We ran LAK on neutral antisite Al on the Cu sublattice (Al_Cu) in trigonal Al2Cu [P-3m1] (27-atom cell) and found that its density of states within about 0.4 eV of the Fermi level is 0.243 states/eV per atom.
When a neutral native Ga interstitial (Ga_i) in trigonal Sr2In2GaPb [P3m1] (24-atom cell) is calculated with DFT-PBE, the largest shift of a host atom is 0.853 Å.
We ran DFT-r2SCAN on Ca3NSb [Pm-3m] and found that its calculated band gap is 0.74 eV.
We ran DFT-PBE on the (001) rock-salt tin monophosphide surface [Fm-3m] (22.4 Å film) (remark: doubtful) and found that its surface energy is 0.44 J/m2.
We ran RPBE on a (110)-oriented surface of anatase (titania) (6.7 Å film) and found that its electron affinity is 4.09 eV. In the lab, TiO2 (anatase, I41/amd) shows an electron affinity of 3.9 eV.
When Pb on the Ti site (Pb_Ti) (next to 2 C and 4 N) in orthorhombic Ti2CN [Pmmn] (12.5% Pb) is calculated with DFT-PBEsol, the density of states within about 0.4 eV of the Fermi level is 0.355 states/eV per atom.
We ran DFT-PBEsol on the (100) orthorhombic ordered Sn0.5Ge0.5O2 surface [Pmn2_1] (6.1 Å film) and found that its surface energy is 1.45 J/m2.
We ran DFT-r2SCAN on the (111) CaF2-type cobalt disilicide surface (15.3 Å film) and found that its surface energy is 1.69 J/m2.
When the (100) orthorhombic PtPdGeSi surface [Pmn2_1] (5.4 Å film) is calculated with WC, the surface energy is 1.57 J/m2.
We ran DFT-PBE on NaLi2N3C3O3 [Cm] and found that its bulk modulus is 19 GPa.
When Sb on the W site (Sb_W) (next to 3 S and 3 Se) in trigonal WMoSSe3 [P3m1] (1 in 6) is calculated with PET-OMat-S+D3(BJ) (machine-learned potential), the substitution energy is 4.38 eV.
When a neutral vacancy on the Al sublattice (V_Al) (4-fold site) in monoclinic La3Al3N2O6 [Cm] (28-atom cell) is calculated with HSEsol, the calculated gap between filled and empty levels is 0.217 eV, the net spin moment of the cell is 3 μB and the largest spin moment on one atom is 0.904 μB.
We ran DFT-r2SCAN on tetragonal Sr2HfRuO6 [I4/m] and found that its density of states within about 0.4 eV of the Fermi level is 0.239 states/eV per atom, its spin polarisation near the Fermi level is -99.32 % and its largest spin moment on one atom is 1.122 μB.
When a two-dimensional crystal of monoclinic Hf3S4Se2 [C2/m] (2 layers) is calculated with PBE+D3(BJ), the cleavage energy is 0.42 J/m2.
We ran PBE+D3 on the (11-20) rhombohedral CdHgSSe surface [R3m] (8.6 Å film) and found that its electron affinity is 4.55 eV.
We ran AM05 on TiNbSi4 [Amm2] and found that its density of states within about 0.2 eV of the Fermi level is 0.414 states/eV per atom.